V2N [P-31m], solute Sn atoms, rich limits set by the pure elements or spontaneous vacancies, ignoring other compounds
functional: r²SCAN
remark: this method missed its lab check; this route is in doubt
equilibrium activation energy Q for diffusion via V vacancies in the V-rich limit, measured from its lowest-energy site: 4.94 eV
activation energy for V-vacancy-mediated diffusion at equilibrium under N-rich conditions, referenced to the most stable site: 3.30 eV